Calculated properties

We ran r2SCAN on an In atom (bonded to 5 O; 3.69 Å from the defect) at interstitial H (charge +1; as a hydroxyl; nearest metals Zn at 2.3 Å, In at 2.5 Å, Zn at 2.8 Å, In at 2.9 Å and Zn at 3.1 Å) in a-InGaZnO4 obtained at a quenching rate of 270 K ps⁻¹ (remark: not checked against measurements; a learned potential made the glass; without the cell's charged background, about 0.2 eV higher per unit of positive charge; with the core hole its sign may differ) and found that its In 1s binding energy shift without final-state effects, relative to the In average in the defect-free film is 0.22 eV and its In 1s BE shift (initial state only, same atom, defective minus pristine) is 0.07 eV.